{"compound": "BaYZrPdAu", "space_group": "C2/m", "method": "DFT-r2SCAN", "net magnetic moment [μB/atom]": 0.00}